chromium diphosphide (CrP₂) (C2/m, monoclinic) by r²SCAN → atomic volume 12.5 Å^3/atom